Computed values

ordered Mg₁.₇₅Cd₀.₂₅Rh (space group Imma), two solute atoms far from each other
functional: revTPSS
average DOS within approximately ±0.4 eV of the Fermi level: 0.411 states/eV per atom

La₂SbTe₃ (space group P4/nmm), neutral point defect Sb_Te (site 2 of 3), supercell of 24 atoms
functional: HISS
average DOS within approximately ±0.4 eV of the Fermi level: 0.245 states/eV per atom

La₂AsTe (space group R3̄m), neutral point defect Hᵢ, supercell of 28 atoms
functional: optB86b-vdW
average DOS within approximately ±0.4 eV of the Fermi level: 0.404 states/eV per atom

LaAg4Sn (space group F-43m), neutral Sn vacancy, 24-atom cell
functional: OFR2
average DOS within approximately ±0.4 eV of the Fermi level: 0.248 states/eV per atom

BaMg5Al2 (space group Immm)
functional: r2SCAN+SOC
average DOS within approximately ±0.4 eV of the Fermi level: 0.396 states/eV per atom

intermetallic Sr₂Pt₄NiGa₃ (space group P4̄m2)
functional: PBEsol
average DOS within approximately ±0.4 eV of the Fermi level: 0.550 states/eV per atom

Ca₂AgCu₃P₄ (calcium silver copper phosphide) (space group P4̄m2), point defect Sb_P (site 3 of 3), doped with 12.5% antimony
functional: r²SCAN
average DOS within approximately ±0.4 eV of the Fermi level: 0.343 states/eV per atom

intermetallic Nb₆MoSn (space group Pm3̄), point defect Pb_Sn, 1 in every 4 substituted
functional: v2-sregTM
average DOS within approximately ±0.4 eV of the Fermi level: 0.744 states/eV per atom

A15 PtNb₃, point defect Rh_Pt, 1 in every 8 substituted
functional: MS-PBEl
average DOS within approximately ±0.4 eV of the Fermi level: 1.062 states/eV per atom

In₂La₆NO (space group Fm3̄m), point defect Zn_In, 1 in every 8 substituted
functional: r2SCAN+SOC
average DOS within approximately ±0.4 eV of the Fermi level: 0.553 states/eV per atom

intermetallic SrMg₆Al₂ (space group P4/mmm), neutral point defect Sr_Mg (site 1 of 3), supercell of 72 atoms
functional: r²SCAN
average DOS within approximately ±0.4 eV of the Fermi level: 0.411 states/eV per atom

MgLaSi2 (space group I41/amd), Gd substituting for La, 1 in 8
functional: PBEsol
average DOS within approximately ±0.4 eV of the Fermi level: 0.338 states/eV per atom
spin polarization near E_F: -19.70 %
total spin magnetic moment of the cell: 6.934 μB
maximum atom-resolved spin moment: 6.971 μB

intermetallic Ta₈V (space group I4/mmm), point defect Sc_Ta (14-fold site), 1 in every 24 substituted
functional: HSE06
average DOS within approximately ±0.4 eV of the Fermi level: 1.132 states/eV per atom

intermetallic VPt₃ (space group Pm3̄m)
functional: PBEsol
average DOS within approximately ±0.4 eV of the Fermi level: 1.012 states/eV per atom
spin polarization near E_F: 67.04 %
maximum atom-resolved spin moment: 1.403 μB
experiment: VPt3 (phase not stated): ordered moment = 1 μB (for V, 1.7 K, atomically ordered)

intermetallic Ag₅InSn (space group C2/c)
functional: r²SCAN
average DOS within approximately ±0.4 eV of the Fermi level: 0.250 states/eV per atom

CaLa₂CSn (space group P4/mmm)
functional: LDA
average DOS within approximately ±0.4 eV of the Fermi level: 0.363 states/eV per atom

intermetallic Nb₅W (space group C2/m)
functional: r²SCAN
average DOS within approximately ±0.4 eV of the Fermi level: 1.142 states/eV per atom

Ta₃TiSi₄ (tantalum titanium silicide) (space group Cmc2₁)
functional: v2-sregTM
average DOS within approximately ±0.4 eV of the Fermi level: 0.507 states/eV per atom

palladium phosphide sulfide (space group P2₁3), neutral point defect Pd_S, supercell of 24 atoms
functional: HSE06
average DOS within approximately ±0.4 eV of the Fermi level: 0.354 states/eV per atom

Nb2Pt9Au (space group P4/mmm), neutral Pt-on-Nb antisite, 24-atom cell
functional: r²SCAN
average DOS within approximately ±0.4 eV of the Fermi level: 0.816 states/eV per atom

Ba6PtAu2Zn (space group R3), neutral Zn-on-Au antisite (next to 1 Zn), 30-atom cell
functional: r2SCAN+SOC
average DOS within approximately ±0.4 eV of the Fermi level: 0.833 states/eV per atom

intermetallic Sr₂AuAg₃Al₄ (space group P4̄m2), neutral point defect Ag_Al (site 2 of 3), supercell of 30 atoms
functional: HSE06
average DOS within approximately ±0.4 eV of the Fermi level: 0.413 states/eV per atom

intermetallic WFeCo₂ (space group P4/mmm), point defect Ti_W, 1 in every 8 substituted
functional: MS-PBEl
average DOS within approximately ±0.4 eV of the Fermi level: 0.644 states/eV per atom

HfTi5N5 (space group P-1), O substituting for N (site 1 of 3), 1 in 15
functional: HSE06
average DOS within approximately ±0.4 eV of the Fermi level: 0.364 states/eV per atom

YPdZnGe₂ (yttrium palladium zinc germanide) (space group I4̄m2), point defect Sb_Ge, 1 in every 10 substituted
functional: HSE12s
average DOS within approximately ±0.4 eV of the Fermi level: 0.176 states/eV per atom

intermetallic Ca₂AgGa₃Al₄ (space group C222), point defect Hg_Ga (4-fold site), 1 in every 9 substituted
functional: r2SCAN+SOC
average DOS within approximately ±0.4 eV of the Fermi level: 0.272 states/eV per atom

intermetallic Y₂IrNi (space group Fm3̄m), point defect Hf_Y, 1 in every 16 substituted
functional: r²SCAN
average DOS within approximately ±0.4 eV of the Fermi level: 0.544 states/eV per atom

intermetallic Ga₅Al₇ (space group C2/m)
functional: r²SCAN
average DOS within approximately ±0.4 eV of the Fermi level: 0.376 states/eV per atom

intermetallic Ta₃Nb₂Fe (space group Cmmm), neutral point defect V_Ta (next to 4 Fe, 4 Nb and 6 Ta), supercell of 24 atoms
functional: HSE06
average DOS within approximately ±0.4 eV of the Fermi level: 0.898 states/eV per atom
spin polarization near E_F: 3.94 %
total spin magnetic moment of the cell: 5.028 μB
maximum atom-resolved spin moment: 2.857 μB

intermetallic MgTiIrPt (space group I4̄m2)
functional: vdW-DF-cx
average DOS within approximately ±0.4 eV of the Fermi level: 0.376 states/eV per atom

intermetallic WAl₃ (space group Pmm2), neutral point defect W_Al (site 2 of 3), supercell of 32 atoms
functional: r²SCAN
average DOS within approximately ±0.4 eV of the Fermi level: 0.348 states/eV per atom

La₂RuNi₃Si₄ (lanthanum ruthenium nickel silicide) (space group P4̄m2)
functional: r2SCAN+SOC
average DOS within approximately ±0.4 eV of the Fermi level: 0.457 states/eV per atom